Simulation summary

## underdense amorphous InGaZnO4 of density 5.53 g/cm³, O atom (bonded to 1 In and 2 Ga; 2.97 Å from the defect) at an O vacancy holding one H (charge -1; as H on metal; the missing O was bonded to 2 In and 1 Ga; nearest metals Ga at 2.0 Å, In at 2.6 Å, In at 2.9 Å, Ga at 2.9 Å and Zn at 3.3 Å)
r2SCAN results
remark: such values missed their lab check; a learned potential made the glass; metals trap two of the electrons, and in HSE06 such forms are almost never as stable as charge +1
¹⁷O quadrupolar coupling constant C_Q: 4.84 MHz
ηQ: 0.73

## amorphous In-Ga-Zn-O (In:Ga:Zn = 5:1:3), O atom (bonded to 2 In and 1 Zn at 1.90 to 2.11 Å), quenched structure 1, no defects
HSE06 on r2SCAN geometries results
remark: such values missed their lab check; a learned potential made the glass
¹⁷O quadrupolar coupling constant C_Q: 4.20 MHz

## a-InGaO (In:Ga = 3:1), O atom (bonded to 3 In; to 4 In without the defect; 2.81 Å from the defect) at an O vacancy holding one H (charge -1; as H on metal; the missing O was bonded to 1 In and 2 Ga; nearest metals Ga at 1.8 Å, In at 2.0 Å, Ga at 2.7 Å, Ga at 3.0 Å and Ga at 3.5 Å)
LAK on r2SCAN geometries results
remark: such values missed their lab check; a learned potential made the glass; it may ionize in a larger cell; metals trap two of the electrons, and in HSE06 such forms are almost never as stable as charge +1
¹⁷O quadrupolar coupling constant C_Q: 2.96 MHz

## amorphous In-Ga-Zn-O (In:Ga:Zn = 1:2:1), O atom (bonded to 2 In and 1 Ga at 1.83 to 2.20 Å), quenched structure 3, no defects
HSE06 on r2SCAN geometries results
remark: such values missed their lab check; a learned potential made the glass
¹⁷O quadrupolar coupling constant C_Q: 4.49 MHz

## amorphous In-Ga-Zn-O (In:Ga:Zn = 1:4:1), O atom (bonded to 1 In and 2 Ga; 3.78 Å from the defect) at an O vacancy (charge 0; the missing O was bonded to 1 In and 2 Ga; nearest metals Ga at 1.6 Å, Ga at 1.7 Å, In at 2.0 Å, Ga at 3.0 Å and Ga at 3.3 Å)
LAK on r2SCAN geometries results
remark: such values missed their lab check; a learned potential made the glass
¹⁷O quadrupolar coupling constant C_Q: 4.88 MHz

## amorphous In-Ga-Zn oxide (In:Ga:Zn = 2:1:1), O atom (bonded to 2 In and 1 Ga; 2.55 Å from the defect) at interstitial H (charge -1; as H on metal; nearest metals Zn at 1.7 Å, In at 2.0 Å, Ga at 2.7 Å, In at 3.2 Å and In at 3.3 Å)
LAK on r2SCAN geometries results
remark: such values missed their lab check; a learned potential made the glass; usually not the lowest form at this charge
¹⁷O quadrupolar coupling constant C_Q: 5.16 MHz

## amorphous In-Ga-Zn-O (In:Ga:Zn = 2:1:2), O atom (bonded to 3 In; 2.73 Å from the defect) at interstitial H (charge +1; as a hydroxyl; nearest metals Ga at 2.3 Å, Ga at 2.3 Å, Zn at 2.7 Å, In at 2.8 Å and Zn at 3.0 Å)
r2SCAN results
remark: such values missed their lab check; a learned potential made the glass
¹⁷O quadrupolar coupling constant C_Q: 5.72 MHz
ηQ: 0.12

## amorphous In-Ga-Zn oxide (In:Ga:Zn = 2:2:1), O atom (bonded to 2 In and 1 Ga; 3.80 Å from the defect) at interstitial H (charge -1; as a hydroxyl; nearest metals Zn at 2.3 Å, Ga at 2.4 Å, Ga at 2.4 Å, In at 2.8 Å and In at 2.9 Å)
LAK on r2SCAN geometries results
remark: such values missed their lab check; a learned potential made the glass; it may ionize in a larger cell; metals trap two of the electrons, and in HSE06 such forms are almost never as stable as charge +1
¹⁷O quadrupolar coupling constant C_Q: 4.78 MHz

## amorphous In-Ga-Zn-O (In:Ga:Zn = 4:2:3), O atom (bonded to 2 In and 1 Zn; 2.82 Å from the defect) at an O vacancy holding one H (charge +1; as H on metal; the missing O was bonded to 2 In and 2 Zn; nearest metals Zn at 1.8 Å, Zn at 1.9 Å, In at 2.0 Å, In at 2.6 Å and In at 3.7 Å)
HSE06 on r2SCAN geometries results
remark: such values missed their lab check; a learned potential made the glass; the sign means little, as η is near 1
¹⁷O quadrupolar coupling constant C_Q: 5.88 MHz

## a-GaZnO (Ga:Zn = 5:1), O atom (bonded to 3 Ga at 1.87 to 2.00 Å), quenched structure 2, no defects
LAK on r2SCAN geometries results
remark: such values missed their lab check; a learned potential made the glass
¹⁷O quadrupolar coupling constant C_Q: 5.08 MHz

## amorphous In-Ga-Zn-O (In:Ga:Zn = 3:1:2), O atom (bonded to 4 Zn; 3.40 Å from the defect) at an O vacancy holding one H (charge +1; as H on metal; the missing O was bonded to 2 In and 2 Zn; nearest metals Zn at 1.8 Å, In at 2.1 Å, In at 2.5 Å, Zn at 2.6 Å and In at 3.1 Å)
LAK on r2SCAN geometries results
remark: such values missed their lab check; a learned potential made the glass
¹⁷O quadrupolar coupling constant C_Q: 1.95 MHz

## amorphous In-Ga-Zn oxide (In:Ga:Zn = 1:3:2), O atom (bonded to 2 Ga and 1 Zn; 2.87 Å from the defect) at an O vacancy (charge 0; the missing O was bonded to 1 Ga and 3 Zn; nearest metals Zn at 1.4 Å, Ga at 1.6 Å, Zn at 2.0 Å, Zn at 2.0 Å and Ga at 3.1 Å)
r2SCAN results
remark: such values missed their lab check; a learned potential made the glass
¹⁷O quadrupolar coupling constant C_Q: 3.47 MHz
ηQ: 0.45